First-principles data

| compound | symmetry | system | functional | result |
|---|---|---|---|---|
| carborundum (SiC) | P4₂/mnm | under biaxial strain of +0.8% in the (001) plane | GFN1-xTB (tight binding) | elastic strain energy 1.776 meV atom⁻¹; half-trace of the in-plane stress tensor (compression negative) 2.977 GPa |
| AlSiP | R3m | +1.5% biaxial strain in the (11-20) plane | PET-MAD-S 1.6 (machine-learned potential) | elastic strain energy 5.013 meV atom⁻¹; half-trace of the in-plane stress tensor (compression negative) 2.570 GPa |
| Al1 In1 S6 Si2 | Cm | uniaxial strain ε = +2.4% along [100] | r2SCAN+D3(BJ) | elastic strain energy 1.451 meV atom⁻¹; uniaxial stress (+ tensile, − compressive) 0.868 GPa |
| Al1 Cu1 Ni1 Ti1 | F-43m | under biaxial strain of +0.5% in the (001) plane | EAM (force field) | elastic strain energy -0.025 meV atom⁻¹; half-trace of the in-plane stress tensor (compression negative) -0.043 GPa |
| Al3 In1 Sb4 | I-42m | under biaxial strain of +1% in the (100) plane | PET-OMAD-S (machine-learned potential) | elastic strain energy 1.284 meV atom⁻¹; half-trace of the in-plane stress tensor (compression negative) 0.673 GPa |
| Br4 Cs1 Ge1 Rb1 | I4mm | under biaxial strain of +2% in the (110) plane | MACE-MPA-0+D3(BJ) (machine-learned potential) | elastic strain energy 2.479 meV atom⁻¹; half-trace of the in-plane stress tensor (compression negative) 0.493 GPa |
| H1 Mg1 P1 Ra1 | P3m1 | +1% (0001) biaxial strain, out-of-plane dimension fixed | PBEsol | elastic strain energy 1.776 meV atom⁻¹; half-trace of the in-plane stress tensor (compression negative) 1.345 GPa |
| double perovskite barium zinc tungstate | - | under biaxial strain of +1.2% in the (110) plane | PBEsol | elastic strain energy 2.984 meV atom⁻¹; half-trace of the in-plane stress tensor (compression negative) 2.969 GPa |
| B4 Lu1 Y3 | Cm | under biaxial strain of +1.6% in the (001) plane | MACE-MPA-0 (machine-learned potential) | elastic strain energy 6.167 meV atom⁻¹; half-trace of the in-plane stress tensor (compression negative) 3.344 GPa |
| Bi1 K2 Li4 Sb1 | Pmm2 | uniaxial strain ε = -0.75% along [001] | r2SCAN | elastic strain energy 0.061 meV atom⁻¹; uniaxial stress (+ tensile, − compressive) -0.093 GPa |
| Ga3PAs2 | I-4m2 | -1.2% biaxial strain in the (001) plane | WC | elastic strain energy 2.472 meV atom⁻¹; half-trace of the in-plane stress tensor (compression negative) -1.506 GPa |
| molybdenum diphosphide (MoP₂) | Cmc2₁ | +4.5% [001]/[010] shear strain | MACE-MPA-0 (machine-learned potential) | elastic strain energy 11.40 meV atom⁻¹; τ 5.675 GPa |